Within LDA, the Sb_Ge defect in stannite-type ZnCu₂GeSe₄ (1 out of 4) (remark: doubtful: it includes the strain energy of another functional's geometry) is found to have a substitution energy E_sub of 1.07 eV.
The Zn_Mg defect in Rh₃Mg₃Ge (R3̄m) (1 out of 12) was studied in optB88-vdW (remark: doubtful: it includes the strain energy of another functional's geometry), where its substitution energy E_sub equals 0.05 eV.
The Bi_Hf defect (site 2 of 3) in ZrHf₃S₅Se₃ (P3m1) (1 out of 9) was studied in optB88-vdW (remark: doubtful: it includes the strain energy of another functional's geometry), where its substitution energy E_sub equals 4.80 eV.
Within r2SCAN+rVV10, the Ga_Co defect in CoMn₂Ge (F4̄3m) (1 out of 8) (remark: doubtful: it includes the strain energy of another functional's geometry) is found to have a substitution energy E_sub of 2.09 eV.
Within r2SCAN, the Pd_Si defect in Hf₂Si (I4/mcm) (1 out of 8) is found to have a substitution energy E_sub of 1.58 eV.
The Au_Cu defect in Al₄Cu₄La₃ (I4̄2m) (1 out of 12) was studied in PET-OMat-S (machine-learned potential), where its substitution energy E_sub equals -1.03 eV.
Within PBEsol, the Zn_Al defect (9-fold site) in Al₆IrLa (P4/mmm) (1 out of 24) is found to have a substitution energy E_sub of 0.56 eV.
Within HSE06+D3(BJ), the Cl_Se defect (site 4 of 5) in Pt₃Zr₂Se₁₀ (P3̄m1) (1 out of 30) is found to have a substitution energy E_sub of -0.40 eV.
I substituting for S in Hg5S2Te3 (I-4m2) (1 in 10) was studied in r2SCAN+D3(BJ)+SOC (remark: doubtful: it includes the strain energy of another functional's geometry), where its substitution energy E_sub equals -0.18 eV.
The Sc_W defect (site 1 of 2) in γ-WO₃ (1 out of 8) was studied in vdW-DF2 (remark: doubtful: it includes the strain energy of another functional's geometry), where its substitution energy E_sub equals 2.74 eV.
The Bi_Y defect in YB₄ (P4/mbm) (1 out of 8) was studied in r2SCAN (remark: doubtful: it includes the strain energy of another functional's geometry), where its substitution energy E_sub equals 5.85 eV.
Within PET-MAD-S 1.6 (machine-learned potential), the Cd_Ga defect (site 1 of 2) in GaInScN₃ (C2/m) (1 out of 4) is found to have a substitution energy E_sub of 2.61 eV.